Task: estimate the RPBE on rescaled r2SCAN geometries result for cleavage through a sheet of Al on Ta sites in the (10-10) plane of TaN (P-6m2) (WC-type structure, 2.95 Al per nm² or 1 per 4 primitive cells of the plane, neutral cell, cut between atomic planes 1.70 Å apart, with N outermost on one side and Ta on the other) (remark: not checked against measurements; may be of another magnetic state; the clean faces are a reconstruction, which may need heat to form).
Answer: change in the relaxed work of separation per Al atom (its segregation energy from the crystal to the new surface, negative if it embrittles) -1.07 eV, relative change in the relaxed work of separation (from the pure crystal's) -17.1 % and relaxed work of separation (both faces together) 2.42 J/m²